Calculated properties

crystal	case	method	remark	⁶⁷Zn NQCC (C_Q) [MHz]
amorphous InGaZnO4 of low density (5.53 g/cm³)	Zn atom (bonded to 4 O; 3.72 Å from the defect) at an O vacancy (charge 0; the missing O was bonded to 1 Ga and 3 Zn; nearest metals Zn at 1.7 Å, Ga at 1.8 Å, Zn at 2.2 Å, Zn at 3.3 Å and Zn at 3.5 Å)	HSE06 on r2SCAN geometries	such values missed their lab check; a learned potential made the glass; the sign means little, as η is near 1	28.6